Simulation summary

ωB97M-V/SMD//B3LYP-D4 run on second transition state in the aqueous cleavage of the Si-O bond of Si(SiH3)3-OH (a cluster model of silicon) by water, 3 further explicit waters, in pure water, associative path; at this point: Si-O breaks and 2 H transfers finished: Wiberg bond index (WBI) for the Si-O bond to the departing group = 0.45, IAO-derived charge of the silicon center = 0.76 e, leaving O atom charge (IAO) = -0.88 e
HSE06 ΔSCF on r²SCAN geometries run on amorphous oxide of Ga and Zn in the atomic ratio 1:2, Zn atom (with a share of the trapped electrons; neighbours O at 2.08 and 2.21 Å; H at 1.69 Å; nearest metal Ga at 2.52 Å; 1.36 Å from the defect) at an O vacancy holding one H (charge -1; as H on metal; the missing O was bonded to 1 Ga and 2 Zn; nearest metals Zn at 1.4 Å, Ga at 1.6 Å, Zn at 2.3 Å, Zn at 3.2 Å and Zn at 3.3 Å) (remark: not checked against measurements; a learned potential made the glass; metals trap two of the electrons, and in HSE06 such forms are almost never as stable as charge +1; without the cell's charged background, about 0.2 eV higher per unit of positive charge) finished: Zn 2p core-level shift (CLS) from the mean Zn binding energy in the pristine film = 0.20 eV
r²SCAN on HSE06 geometries run on bixbyite In2O3, Ge_In-Zn_In, charge +1, spin 1/2, on the In site with 6 O at a mean 2.18 Å and the In site with 6 O at a mean 2.19 Å, about C1 symmetry, nucleus: O with 1 Zn at 2.04 Å and 3 In at 2.24 to 2.27 Å, 2.61 Å from the atom with the most spin (remark: a lower, rearranged state exists) finished: nuclear quadrupole coupling constant of ¹⁷O = -3.95 MHz, site spin magnetisation (Voronoi-cell integration) = 0.225 electrons
PBEsol on r²SCAN+rVV10 geometries run on ferroelectric Pca2_1 Hf0.5Zr0.5O2(001) film sandwiched between Mo(110) electrodes under short-circuit conditions, 8 cation planes thick, ordered alloy, bcc Mo strained to the film, abrupt single-domain model, polarization referenced to cubic fluorite, at the top interface all outermost cations replaced by V and 1/2 O added per outermost cation, P pointing away from the top interface (remark: not checked against measurements; sensitive to spin) finished: Δ(E_CBM − E_F) at the top interface relative to the stoichiometric termination = 0.57 eV